Calculated properties

Ba3TaAs4 [Pnma] was studied in r²SCAN+rVV10, where its As 4p electron count per atom (filled states) equals 4.3 and its centroid of the occupied As 4p PDOS (EF = 0) equals -2.12 eV.

Within r²SCAN+rVV10, LiLaCl4 [I41/a] is found to have a La 5d electron count per atom (filled states) of 1.5, a La 4f electron count per atom (filled states) of 0.2, an occupied La 4f band centre relative to the VBM of -1.10 eV, a Cl 3p electron count per atom (filled states) of 5.5 and an occupied Cl 3p band centre relative to the VBM of -1.31 eV.

Within DFT (r2SCAN), Ir₂Co₅ [C2/m] is found to have a Co 3d electron count per atom (filled states) of 7.7, a centroid of the occupied Co 3d PDOS (EF = 0) of -2.99 eV, an Ir 5d electron count per atom (filled states) of 8.1 and a centroid of the occupied Ir 5d PDOS (EF = 0) of -3.55 eV.

MnFeGa [Pnma] was studied in DFT (r2SCAN), where its Ga 4p electron count per atom (filled states) equals 2.7 and its centroid of the occupied Ga 4p PDOS (EF = 0) equals -3.47 eV.

Within DFT (r2SCAN), Ir₂RhCa₂ [Immm] is found to have a Rh 4d electron count per atom (filled states) of 8.5, a centroid of the occupied Rh 4d PDOS (EF = 0) of -2.21 eV, an Ir 5d electron count per atom (filled states) of 8.2 and a centroid of the occupied Ir 5d PDOS (EF = 0) of -2.95 eV.

Within DFT (r2SCAN), Bi₂MoTi₅ [I4/mmm] is found to have a Ti 3d electron count per atom (filled states) of 3.0, a centroid of the occupied Ti 3d PDOS (EF = 0) of -1.38 eV, a Mo 4d electron count per atom (filled states) of 5.5, a centroid of the occupied Mo 4d PDOS (EF = 0) of -1.85 eV, a Bi 6s electron count per atom (filled states) of 1.6 and a centroid of the occupied Bi 6s PDOS (EF = 0) of -12.03 eV.

Within DFT (r2SCAN), SrAlIO6 [P-31c] is found to have an Al 3p electron count per atom (filled states) of 0.7, an occupied Al 3p band centre relative to the VBM of -3.49 eV, an I 5p electron count per atom (filled states) of 1.5, an occupied I 5p band centre relative to the VBM of -5.58 eV, an O 2p electron count per atom (filled states) of 5.0 and an occupied O 2p band centre relative to the VBM of -1.90 eV.

Ga₈MnSc₂ [P4/mmm] was studied in DFT (r2SCAN), where its Ga 4p electron count per atom (filled states) equals 2.1 and its centroid of the occupied Ga 4p PDOS (EF = 0) equals -3.85 eV.

TaH₂ [Fm3̄m] was studied in DFT (r2SCAN), where its Ta 5d electron count per atom (filled states) equals 4.3, its centroid of the occupied Ta 5d PDOS (EF = 0) equals -3.79 eV, its H 1s electron count per atom (filled states) equals 1.0 and its centroid of the occupied H 1s PDOS (EF = 0) equals -8.04 eV.

WTaAgO₆ [P3̄1c] was studied in DFT (r2SCAN), where its O 2p electron count per atom (filled states) equals 4.8 and its occupied O 2p band centre relative to the VBM equals -3.95 eV.

Within DFT (r2SCAN), AuAgRhLa₂ [P2₁/m] is found to have a La 5d electron count per atom (filled states) of 2.1, a centroid of the occupied La 5d PDOS (EF = 0) of -2.30 eV, a La 4f electron count per atom (filled states) of 0.2, a centroid of the occupied La 4f PDOS (EF = 0) of -2.10 eV, a Rh 4d electron count per atom (filled states) of 8.3 and a centroid of the occupied Rh 4d PDOS (EF = 0) of -2.44 eV.

Ti3InO [Pm-3m] was studied in DFT (r2SCAN), where its Ti 3d electron count per atom (filled states) equals 2.9, its centroid of the occupied Ti 3d PDOS (EF = 0) equals -1.79 eV, its In 5s electron count per atom (filled states) equals 1.2, its centroid of the occupied In 5s PDOS (EF = 0) equals -6.79 eV, its In 5p electron count per atom (filled states) equals 2.7 and its centroid of the occupied In 5p PDOS (EF = 0) equals -2.74 eV.

Ni₂Ac₂I [P6̄m2] was studied in r²SCAN+rVV10, where its I 5p electron count per atom (filled states) equals 5.2 and its centroid of the occupied I 5p PDOS (EF = 0) equals -4.91 eV.

Within DFT (r2SCAN), Sn₇Co₃ [Im3̄m] is found to have a Co 3d electron count per atom (filled states) of 8.1, a centroid of the occupied Co 3d PDOS (EF = 0) of -1.84 eV, a Sn 5s electron count per atom (filled states) of 1.5, a centroid of the occupied Sn 5s PDOS (EF = 0) of -7.55 eV, a Sn 5p electron count per atom (filled states) of 2.6 and a centroid of the occupied Sn 5p PDOS (EF = 0) of -3.98 eV.

Within DFT (r2SCAN), PtPdCuSe₄ [Imma] is found to have a Se 4p electron count per atom (filled states) of 4.4 and a centroid of the occupied Se 4p PDOS (EF = 0) of -4.09 eV.

Within DFT (r2SCAN), Mn3Ge [Pmmn] is found to have a Mn 3d electron count per atom (filled states) of 5.7, a centroid of the occupied Mn 3d PDOS (EF = 0) of -2.92 eV, a Ge 4s electron count per atom (filled states) of 1.5, a centroid of the occupied Ge 4s PDOS (EF = 0) of -9.76 eV, a Ge 4p electron count per atom (filled states) of 3.5 and a centroid of the occupied Ge 4p PDOS (EF = 0) of -4.09 eV.